Calculated properties

HSE06 on r2SCAN geometries run on amorphous InGaZnO4 of low density (5.24 g/cm³), hydroxyl's O at interstitial H (charge -1; with two electrons trapped on metals) (remark: such values missed their lab check; a learned potential made the glass; some sites may ionize in a larger cell; some sites aren't minima in HSE06; most sites include a lasting rearrangement of the glass; most sites are probably less stable than at charge +1) finished: size of the quadrupole coupling C_Q of ¹⁷O (mean over the 7 sites where it's bonded to 1 In and 1 Zn) = 6.64 MHz, size of the quadrupole coupling C_Q of ¹⁷O (mean over the 4 sites where it's bonded to 1 In and 2 Zn) = 5.99 MHz